Simulation summary

A V_P center in zincblende boron monophosphide was studied in r2SCAN with HSE06 band edges (remark: further charges may be stable), where its unpaired electrons (charge +1) equals 0.00, its unpaired electrons (charge -1) equals 0.00 and its unpaired electrons (charge -2) equals 1.

Within r2SCAN+rVV10 with HSE06 band edges, a F_Se center in Si₂Se (space group Cmcm, no. 63) is found to have a unpaired electrons (charge 0) of 1 and a unpaired electrons (charge -1) of 0.00.

Within r2SCAN with HSE06 band edges, a V_Cs center in orthorhombic caesium sulphate (site 4c at 0.33 0.25 0.91) (remark: further charges may be stable) is found to have a unpaired electrons (charge 0) of 1 and a unpaired electrons (charge -1) of 0.00.

A V_Mg center in Mg₃N₂ (trimagnesium dinitride) (space group Ia3̄, no. 206) was studied in r2SCAN with HSE06 band edges, where its unpaired electrons (charge +4) equals 0.00, its unpaired electrons (charge +3) equals 1, its unpaired electrons (charge +1) equals 1, its unpaired electrons (charge 0) equals 2, its unpaired electrons (charge -1) equals 1 and its unpaired electrons (charge -2) equals 0.00.

Within r2SCAN+rVV10 with HSE06 band edges, a Sb_Bi center in BiF₅ (bismuth(V) fluoride) (space group I4/m, no. 87) is found to have a unpaired electrons (charge +1) of 1 and a unpaired electrons (charge 0) of 0.00.

Cu on Sb's site in chalcostibite CuSbS2 (space group Pnma) was studied in r2SCAN+rVV10 with HSE06 band edges (remark: further charges may be stable), where its unpaired electrons (charge -1) equals 1, its unpaired electrons (charge -2) equals 0.00 and its unpaired electrons (charge -4) equals 0.00.

An Oᵢ center in palmierite-type barium orthovanadate was studied in r2SCAN with HSE06 band edges, where its unpaired electrons (charge +2) equals 0.00, its unpaired electrons (charge +1) equals 1, its unpaired electrons (charge 0) equals 0.00, its unpaired electrons (charge -1) equals 1 and its unpaired electrons (charge -2) equals 0.00.

A N_Se center in KAuSe (space group Cmcm, no. 63) was studied in r2SCAN+rVV10 with HSE06 band edges, where its unpaired electrons (charge 0) equals 1 and its unpaired electrons (charge -1) equals 0.00.

Within r2SCAN+rVV10 with HSE06 band edges, a V_Ga center in InGa₂Sb₃ (space group Cc, no. 9) (site 4a at 0.5 0.25 1.0) (remark: further charges may be stable) is found to have a unpaired electrons (charge +1) of 0.00, a unpaired electrons (charge 0) of 1 and a unpaired electrons (charge -3) of 0.00.

A Bi_S center in 2H-tungsten disulphide (space group P6₃/mmc, no. 194) was studied in r2SCAN+rVV10 with HSE06 band edges, where its unpaired electrons (charge 0) equals 1 and its unpaired electrons (charge -1) equals 0.00.

Interstitial O in RbYO2 (space group R-3m) was studied in r2SCAN with HSE06 band edges (remark: further charges may be stable), where its unpaired electrons (charge +1) equals 1, its unpaired electrons (charge 0) equals 0.00 and its unpaired electrons (charge -2) equals 0.00.

Within r2SCAN with HSE06 band edges, a F_O center in M-yttrium orthotantalate (space group C2/c, no. 15) (site 8f at 0.16 0.29 0.66) is found to have a unpaired electrons (charge +1) of 0.00, a unpaired electrons (charge 0) of 1 and a unpaired electrons (charge -1) of 0.00.